| Formula | Symmetry | Theory | Single-crystal elastic constant C11 [GPa] | Single-crystal elastic constant C12 [GPa] | Single-crystal elastic constant C13 [GPa] | Single-crystal elastic constant C33 [GPa] | Single-crystal elastic constant C44 [GPa] | Single-crystal elastic constant C66 [GPa] |
|---|---|---|---|---|---|---|---|---|
| Zr3GeO8 | I-42m | DFT (r2SCAN) | 394 | 195 | 118 | 340 | 28.3 | 99.3 |